{"compound": "Ti2IrGe2", "space_group": "C2/m", "system": "Sb substituting for Ge (4-fold site), 1 in 12", "method": "r2SCAN+D3(BJ)-ATM", "substitution energy [eV]": 1.14}
{"compound": "Cu8Rh", "space_group": "I4/mmm", "system": "Ag(Cu) defect (next to 10 Cu and 2 Rh), 1 in 24", "method": "r2SCAN meta-GGA", "substitution energy [eV]": 0.59}
{"compound": "delta′-NbN", "space_group": "P63/mmc", "system": "Si(Nb) defect, 1 in 18", "method": "r2SCAN+rVV10", "remark": "doubtful: it includes the strain energy of another functional's geometry", "substitution energy [eV]": 4.73}
{"compound": "BaZnPb", "space_group": "P63/mmc", "system": "Mg substituting for Zn, 1 in 8", "method": "PET-OMat-S (machine-learned potential)", "substitution energy [eV]": 0.11}
{"compound": "Co2GeSi", "space_group": "R3", "system": "Zn(Ge) defect (site 2 of 2), 1 in 8", "method": "MACE-MPA-0 (machine-learned potential)", "substitution energy [eV]": 0.10}
{"compound": "Cd2Mg2CsAs3", "space_group": "Pmmm", "system": "Zn(Cd) defect, 1 in 8", "method": "PET-OMat-S (machine-learned potential)", "substitution energy [eV]": -0.12}
{"compound": "Ta2CaBa3O9", "space_group": "P-3m1", "system": "W(Ta) defect, 1 in 6", "method": "DFT (PBEsol)", "substitution energy [eV]": 3.26}
{"compound": "SiSn", "space_group": "Cm", "system": "Bi(Sn) defect (site 5 of 5), 1 in 15", "method": "DFT (PBEsol)", "remark": "doubtful", "substitution energy [eV]": 0.92}